Simulation summary

Calculations on wurtzite AlN with Ca on 8.33% of the cation sites and Zr on 8.33% of the cation sites ((0001) film at 0% biaxial strain, one quasi-random Al40Ca4Zr4N48 cell) with r2SCAN+rVV10 yield an effective coordination number of nitrogen of 3.7 and an average bond length of N of 1.918 Å.
Calculations on cation-deficient wurtzite Al0.75Sc0.25N with 2.08% of cation sites vacant to compensate Hf on 6.25% of cation sites ((0001) film at +1% biaxial strain, one quasi-random Al32Sc12Hf3N48 cell) with r2SCAN+rVV10 yield an effective coordination number of nitrogen of 3.7 and an average bond length of N of 1.950 Å.
Calculations on wurtzite Al0.75Sc0.25N with Be on 12.5% of the cation sites and compensating vacancies on 4.17% of the N sites (stress-free, one quasi-random Al30Sc12Be6N46 cell) with r2SCAN+rVV10 yield an effective coordination number of nitrogen of 3.7 and an average bond length of N of 1.896 Å.
With r2SCAN+rVV10, we obtain for Al0.75Sc0.25N in the flat-layer P6_3/mmc-type hexagonal structure (planarity imposed), 4.17% of cation sites occupied by B (stress-free, one quasi-random Al34Sc12B2N48 cell) an effective coordination number of nitrogen of 4.0 and an average bond length of N of 1.938 Å.
With r2SCAN+rVV10, we obtain for Al0.75Sc0.25N in the flat-layer P6_3/mmc-type hexagonal structure (planarity imposed), 16.7% of cation sites occupied by La (clamped to the wurtzite phase's (0001) plane at -1% biaxial strain, one quasi-random Al28Sc12La8N48 cell) an effective coordination number of nitrogen of 3.0 and an average bond length of N of 1.909 Å.
With r2SCAN+rVV10, we obtain for GaN:Ca,Zr (8.33 and 8.33 cat%, respectively), layered hexagonal structure with the layers fixed flat (stress-free, one quasi-random Ga40Ca4Zr4N48 cell) an effective coordination number of nitrogen of 3.6 and an average bond length of N of 1.989 Å.
Calculations on wurtzite AlN with Zn on 4.17% of the cation sites and Ge on 4.17% of the cation sites (stress-free, one quasi-random Al44Zn2Ge2N48 cell) with r2SCAN+rVV10 yield an effective coordination number of nitrogen of 4.0 and an average bond length of N of 1.891 Å.
Calculations on zinc-blende Al0.75Sc0.25N co-doped with 2.08% Mg on the cation sublattice and 2.08% O on the anion sublattice (stress-free, one quasi-random Al35Sc12MgN47O cell) with r2SCAN+rVV10 yield an effective coordination number of nitrogen of 3.9, an average bond length of N of 1.934 Å, an effective coordination number of oxygen of 3.7 and an average bond length of O of 1.980 Å.
With r2SCAN+rVV10, we obtain for Mg-Sn co-doped wurtzite AlN with 8.33% Mg and 8.33% Sn on the cation sites (stress-free, one quasi-random Al40Mg4Sn4N48 cell) an effective coordination number of nitrogen of 3.9 and an average bond length of N of 1.913 Å.
With r2SCAN+rVV10, we obtain for tetragonal P42/nmc HfO2 with Nb substituting 3.12% of the cation sites and N substituting 1.56% of the anion sites (stress-free, one quasi-random Hf31NbO63N cell) an effective coordination number of nitrogen of 2.6 and an average bond length of N of 2.013 Å.
Calculations on GaN:Zn,Hf (4.17 and 4.17 cat%, respectively), layered hexagonal structure with the layers fixed flat (stress-free, one quasi-random Ga44Zn2Hf2N48 cell) with r2SCAN+rVV10 yield an effective coordination number of nitrogen of 3.5 and an average bond length of N of 1.948 Å.
Calculations on Zn-Ti co-doped wurtzite AlN with 16.7% Zn and 16.7% Ti on the cation sites ((0001) film at +3% biaxial strain, one quasi-random Al32Zn8Ti8N48 cell) with r2SCAN+rVV10 yield an effective coordination number of nitrogen of 3.9 and an average bond length of N of 1.935 Å.
Calculations on zinc-blende Al0.67Sc0.33N doped with 6.25% Be on the cation sublattice and compensated by 2.08% vacancies on the N sublattice (stress-free, one quasi-random Al29Sc16Be3N47 cell) with r2SCAN+rVV10 yield an effective coordination number of nitrogen of 3.7 and an average bond length of N of 1.929 Å.
With r2SCAN+rVV10, we obtain for monoclinic (P21/c) Hf0.5Zr0.5O2 with N on 1.56% of the anion sites and F on 1.56% of the anion sites (stress-free, one quasi-random Hf16Zr16O62NF cell) an effective coordination number of nitrogen of 3.9, an average bond length of N of 2.119 Å, an effective coordination number of fluorine of 2.9 and an average bond length of F of 2.214 Å.
Calculations on Mg-Hf co-doped wurtzite AlN with 8.33% Mg and 8.33% Hf on the cation sites ((0001) film at +1% biaxial strain, one quasi-random Al40Mg4Hf4N48 cell) with r2SCAN+rVV10 yield an effective coordination number of nitrogen of 3.9 and an average bond length of N of 1.922 Å.
Calculations on rock salt AlN with Ca on 4.17% of the cation sites and V on 2.08% of the cation sites (stress-free, one quasi-random Al45Ca2VN48 cell) with r2SCAN+rVV10 yield an effective coordination number of nitrogen of 5.8 and an average bond length of N of 2.030 Å.